A self-trapped hole (STH) in Cu2CdGeSeS3 (Cm, monoclinic) was studied in r2SCAN (remark: no self-trapped carrier was found), where its trapping energy equals 0.00 eV.

Within r2SCAN+U, a random solid solution of SrV0.75Ru0.25O3 (Pm-3m, cubic) is found to have a mean nearest neighbour distances (V–O) of 1.93 Å and a mean nearest neighbour distances (Ru–O) of 1.98 Å.

Na on Ca's site in Ca3N2 (R-3c) was studied in HSE06, where its transition level above valence band (0/-1) equals 0.46 eV and its transition level below conduction band (0/-1) equals 1.25 eV.

Within r2SCAN with HSE06 band edges, Ca on Ge's site in Ca2Ge3O8 (C2/m) (site 4h at 0 0.26 0.5, in the growth that favours it most) (remark: further charges may be stable) is found to have a formation energy with Fermi level in mid gap of 2.88 eV.